Simulation summary

crystal & space group & system & functional & remark & energy of formation [eV] \\
\hline
In2Al2P3As & Cm & neutral In vacancy (site 2 of 2), under +0.5% of biaxial strain in the (001) plane (on the ordered crystal's own axes), 48-atom cell, from the pure elements & AM05 & doubtful: it includes the strain energy of another functional's geometry & 4.2 \\